DFT results

In$_2$Ga$_2$Se$_3$Te in #6 by r2SCAN+D3(BJ) => lattice constant a 6.854 Å, lattice constant b 3.943 Å, lattice constant c 8.752 Å, density 5.332 g/cm³, mean distance to the nearest neighbour 2.529 Å, β of the conventional cell 105.0 °
cobalt nickel boride (CoNi$_3$B$_2$) in #42 by DFT-PBEsol => lattice constant a 4.185 Å, lattice constant b 6.954 Å, lattice constant c 6.964 Å, density 8.411 g/cm³, mean distance to the nearest neighbour 2.101 Å, mean distance from Co to its 15 nearest neighbours 2.437 Å
lithium strontium silver phosphide (Li$_2$SrAg$_2$P$_2$) in #166 by DFT (r2SCAN) => lattice constant a 4.363 Å, lattice constant c 23.58 Å
yttrium cesium selenide (YCsSe$_2$) in #166 by DFT-PBEsol => lattice constant a 4.187 Å, lattice constant c 24.68 Å, density 5.049 g/cm³, mean distance to the nearest neighbour 3.033 Å, mean distance from Y to its 6 nearest neighbours 2.869 Å